SrFe₄O₇ (space group P3̄1m) | r²SCAN+U | formation energy -1.82 eV per atom
Mn₂PdBi₂ (space group F4̄3m) | r²SCAN+rVV10 | volume 22.7 Å³/atom
Fe2Co13 (space group P-1) | r2SCAN | elastic shear modulus 81 GPa | elastic modulus 214 GPa
CaY2HfSe6 (space group C2/m) | r2SCAN | theoretical band-gap energy 1.67 eV
Sc₂InN₃ (space group Amm2) | r2SCAN | magnetization M 0.00 μB per atom
LaInTe2 (space group I41/amd) | G0W0 with spin-orbit coupling | theoretical band-gap energy 0.59 eV
VAg₂As₂ (space group C2/m) | r²SCAN+rVV10 (remark: the magnetic order is undecided) | site magnetic moment (max.) 0.54 μ_B | magnetization 0.01 T | spin polarization ratio at the Fermi energy (absolute value) 7 % | energy of the lowest non-ferromagnetic order relative to the ferromagnetic state 0.0 meV per magnetic atom
ordered Ta₀.₅Nb₀.₅GeAs₃ (space group C2/m) | r²SCAN+rVV10 | volume 20.4 Å³/atom
Fe₅Co₂Al₇ (space group Cmmm) | r2SCAN | site magnetic moment (max.) 2.06 μ_B | magnetization 0.00 T | spin polarization ratio at the Fermi energy (absolute value) 0.00 %
PtAs₂ (platinum diarsenide) (space group R3̄m) | r²SCAN+rVV10 | volumetric mass density 9.38 g/cm^3 | cohesion energy 4.40 eV per atom | electronic density of states at the Fermi level N(EF) 0.227 per eV per atom [experiment: PtAs2 (Pa-3): density = 10.79 g/cm³ (300 K)]
ScNbMn₄(112̄3) surface (space group R3m) | r²SCAN+rVV10 | surface formation energy 2.08 J m⁻²
MnSe (manganese selenide) (space group P4/nmm) | r2SCAN | formation energy -0.91 eV per atom [experiment: MnSe (Fm-3m): formation enthalpy = -37 kcal/mol (298 K)]